Computed values

[r2SCAN+rVV10] Si(100)-(2×1), with one H on each dimer atom, band of the rock of CH3 bonded to Si (the highest in wavenumber of 3 such; 3 modes per cell) at the reacting site after the step Si-H* + SiMe3(NMe2) → Si-SiMe3* + HNMe2, 1.2 nm² cell (remark: the product may have lower forms): harmonic wave number of the lowest-energy mode in the band = 842 cm-1, highest harmonic frequency in the band = 851 cm-1, ω_harm for an E-field along the surface normal = 847 cm-1, harmonic vibrational wavenumber for polarisation in the surface plane = 842 cm-1
[r2SCAN+rVV10] α-cristobalite SiO2(101) with a single-silanol density of 4.9 nm⁻², band of the rock of CH3 bonded to Si (the higher in wavenumber of 2 such; 2 modes per cell) at the reacting site after the step O-H* + SiMe2(NMe2)2 → O-SiMe2(NMe2)* + HNMe2, supercell cross-section 1.6 nm² (remark: such values missed their lab check in r2SCAN+rVV10; the product may have lower forms): harmonic wave number of the lowest-energy mode in the band = 840 cm-1, highest harmonic frequency in the band = 859 cm-1, ω_harm for an E-field along the surface normal = 858 cm-1, harmonic vibrational wavenumber for polarisation in the surface plane = 843 cm-1
[r2SCAN+rVV10] β-Si3N4(0001) with 6.0 NH2/nm² and 6.0 NH/nm², band of the bend of NH bonded to two Si (2 modes per cell) at the reacting site before the step N-H* + SiH2I2 → N-SiH2I* + HI, supercell cross-section 1.5 nm² (remark: such values missed their lab check in r2SCAN+rVV10): harmonic wave number of the lowest-energy mode in the band = 1206 cm-1, highest harmonic frequency in the band = 1220 cm-1, ω_harm for an E-field along the surface normal = 1220 cm-1, harmonic vibrational wavenumber for polarisation in the surface plane = 1210 cm-1